Simulation summary

We ran r²SCAN+rVV10 on the reaction AlBr2* + F* + SiBr4(g) → AlBr3* + SiFBr3(g) at a top Al atom (originally bonded to 3 F and 3 O) on fluorinated α-Al2O3(0001), with 10.2 F per nm² (in a rebuilt form of the surface, 1.37 nm² cell) (remark: not checked against measurements; a state may be metastable; the starting site has a lower form; the surface has many rebuilt forms, and lower ones may exist) and found that its ligand uptake energy (negative = exothermic) is -0.07 eV. We ran HSE06-D3(BJ)//r²SCAN+rVV10 on the reaction Al(C2H5)2* + F* + Zn(C2H5)2(g) → Al(C2H5)3* + ZnF(C2H5)(g) at a top Al atom (originally bonded to 5 F) on amorphous AlF3 (1.39 nm² cell) (remark: not checked against measurements; a state may be metastable; one site of one small amorphous model) and found that its ligand uptake energy (negative = exothermic) is 1.78 eV.